Calculated properties

[GGA-PBEsol] Ge₆Ir₄La (I4̄2m, No. 121): DOS within ~0.4 eV of EF = 0.327 states/eV per atom, Hill shear modulus = 66.55 GPa, E_Hill = 175.8 GPa, C11 = 280.2 GPa, C12 = 95.19 GPa, C13 = 102.5 GPa
[GGA-PBEsol] Hf₂MoPtSi₂ (Pmc2₁, No. 26): DOS within ~0.4 eV of EF = 0.684 states/eV per atom, Hill shear modulus = 69.50 GPa, E_Hill = 186.7 GPa, polycrystalline Poisson's ratio ν (Hill average) = 0.343, polycrystalline longitudinal sound velocity = 4.899 km/s, polycrystalline shear wave velocity = 2.395 km/s
[rVV10] Al₅CoY (P4/mmm, No. 123), Co-site Fe, with 16.7% iron: DOS within ~0.4 eV of EF = 0.325 states/eV per atom
[HISS] Pd₅PtY₂ (Pbam, No. 55), neutral interstitial Kr, 32-atom host supercell: DOS within ~0.4 eV of EF = 0.223 states/eV per atom
[r²SCAN] double perovskite Ba₂CaO₆Re (Fm3̄m, No. 225), Ba-site La, 1 out of 8: DOS within ~0.4 eV of EF = 0.548 states/eV per atom
[BEEF-vdW] dinickel germanide (P6₃/mmc, No. 194), Ge-site As, 1 out of 12: DOS within ~0.4 eV of EF = 0.621 states/eV per atom
[r²SCAN] Hf₂Si₂Ti (P4/mbm, No. 127), neutral Si vacancy, 30-atom host supercell: DOS within ~0.4 eV of EF = 0.818 states/eV per atom
[SOGGA] Al₇Ni₅Rh₂ (P2/m, No. 10), neutral Al vacancy (site 4 of 4), 28-atom host supercell: DOS within ~0.4 eV of EF = 0.458 states/eV per atom
[mBEEF] BaHf₃N₄ (P6₃/mmc, No. 194), N-site C (3-fold site), 1 out of 24: DOS within ~0.4 eV of EF = 0.252 states/eV per atom
[GGA-PBEsol] CGaMo₂ MAX phase (P6₃/mmc, No. 194), Mo-site Bi, 1 out of 16: DOS within ~0.4 eV of EF = 0.595 states/eV per atom
[LDA] Co₂Ir₃Y (Cmmm, No. 65): DOS within ~0.4 eV of EF = 1.475 states/eV per atom
[PBEsol+SOC] Al₃CoNb₂ (P6₃/mmc, No. 194): DOS within ~0.4 eV of EF = 0.695 states/eV per atom